Simulation summary

We ran r²SCAN molecular dynamics on the recoil ejection of TiO from the surface of (100) surface of TiN, bare before 5.6 N per nm² were replaced by O (one trajectory at a recoil energy of 11.17 eV, collective outward-normal kick to TiO including bridging ligands, 3 Ti-N, 1 Ti-O and 4 O-Ti surface bonds, Ti 0.27 Å below the highest atom, 0.71 nm² cell, 0 K) and found that its force pulling the TiO back (at 101.69 fs) is 0.70 eV/Å, its force pulling the TiO back (at 132.32 fs) is 0.38 eV/Å and its force pulling the TiO back (at 166.22 fs) is 0.27 eV/Å.